Computed values

At the DFT-HSE06 level, stannite-type Cu₂CdSiTe₄ (remark: doubtful: it includes the strain energy of another functional's geometry) shows a formation energy of -0.31 eV atom⁻¹.

According to PET-OMat-S (machine-learned potential), Hf1 S4 Si1 (space group I4₁/amd) has a formation energy of -0.99 eV atom⁻¹.

At the SCAN level, Al2Ga2N2AsSb (space group Pmm2) (remark: doubtful: it includes the strain energy of another functional's geometry) shows a formation energy of -0.36 eV atom⁻¹.

At the optB86b-vdW level, Ag1 Cu1 O4 V2 (space group P-6m2) (remark: doubtful: it includes the strain energy of another functional's geometry) shows a formation energy of -1.71 eV atom⁻¹.

According to DFT-HSE06, OsPd5 (space group Cmmm) has a formation energy of 0.19 eV atom⁻¹.

At the MS-PBEl level, C1 N2 Nb1 Ta2 (space group Pm) shows a formation energy of -0.78 eV atom⁻¹.

At the PET-MAD-S 1.6 (machine-learned potential) level, Hf1 Se6 Sn2 (space group R-3) (remark: doubtful: it includes the strain energy of another functional's geometry) shows a formation energy of -0.75 eV atom⁻¹.

At the TM level, Cd1 Pt5 Sb1 (space group P4/mmm) shows a formation energy of -0.26 eV atom⁻¹.

At the TM level, S4 Te1 Zn5 (space group P3m1) (remark: doubtful: it includes the strain energy of another functional's geometry) shows a formation energy of -0.64 eV atom⁻¹.

According to RPA@r2SCAN, C1 Ga2 (space group P6₃/mmc) has a formation energy of 0.39 eV atom⁻¹.

At the DFT-HSE06 level, HgSnBiSb (space group I212121) shows a formation energy of 0.03 eV atom⁻¹.

At the RPA@r2SCAN level, lithium gallium oxide (space group R-3m) shows a formation energy of -2.03 eV atom⁻¹.